When half-Heusler ScPdBi (space group F-43m) is calculated with RPA@r2SCAN, the heat of formation is -0.91 eV atom⁻¹.

When PdScAs (space group F4̄3m) is calculated with PBEsol+DMFT, the maximum long-time d-shell magnetic moment in the paramagnetic phase is 0.000 μB and the max. d-shell μ_inst is 0.777 μB.

When AgPtPdS₃ (space group C2/m) is calculated with LDA (remark: doubtful: it includes the strain energy of another functional's geometry), the ΔH_mix relative to Pd₂AgS₃ (P3̄m1) and Pt₂AgS₃ (P3̄m1) is -1.870 meV per atom.

We ran PBEsol on MoReB₂ (space group Amm2) and found that its aggregate shear-wave velocity VS is 3.654 km s⁻¹ and its θD from elastic constants is 563.1 K.